formula; symmetry; case; functional; result
trigonal ZrW3S4Te4; P3m1; -; LDA; density of states within about 0.4 eV of the Fermi level 0.269 states/eV per atom
rhombohedral AlInO3; R-3c; -; PBE; hole mass (harmonic mean over directions) 4.857 m_e
orthorhombic SnFeCa; Imm2; -; PBE; magnetic moment 0.3 μB/atom
monoclinic GeSi2N4; Pm; -1.2% biaxial strain parallel to (100); LDA; electron effective mass 0.43 m_e